Calculated properties

When InGa4As3Sb2 [#160] is calculated with PBEsol, the frequency of the lowest Γ-point optical mode (negative values denote imaginary frequencies) is 33.97 1/cm.
We ran MACE-MPA-0 (machine-learned potential) on CuZrP2 [#129] and found that its frequency of the lowest Γ-point optical mode (negative values denote imaginary frequencies) is 89.47 1/cm.
When Sb4Se4BrCl3 [#156] is calculated with r²SCAN+D3(BJ), the frequency of the lowest Γ-point optical mode (negative values denote imaginary frequencies) is 36.48 1/cm.
We ran PBEsol on Li2AgSbS4 [#121] and found that its frequency of the lowest Γ-point optical mode (negative values denote imaginary frequencies) is 50.04 1/cm, its relative permittivity ε_r (electronic contribution, averaged over directions) is 6.607 and its directionally averaged long-wavelength refractive index is 2.571.
We ran BEEF-vdW on 2H-niobium(IV) sulfide (ε_biax = +2.4% in the (0001) plane, all other strains zero) and found that its frequency of the lowest Γ-point optical mode (negative values denote imaginary frequencies) is 19.38 1/cm.
We ran r2SCAN on Nb2AlC MAX phase [#194] and found that its frequency of the lowest Γ-point optical mode (negative values denote imaginary frequencies) is 85.70 1/cm.
We ran PBEsol on Si4GeSn3 [#8] (under uniaxial strain of -3% in the [100] direction, other dimensions fixed) and found that its frequency of the lowest Γ-point optical mode (negative values denote imaginary frequencies) is 43.43 1/cm.
We ran HSE06 on Ti3FeAl4 [P4/mmm] (on the lattice of Mn3FeAl4) (remark: doubtful: it relaxed to a cell whose proportions differ from the given one's by over 8%) and found that its frequency of the lowest Γ-point optical mode (negative values denote imaginary frequencies) is 119.0 1/cm.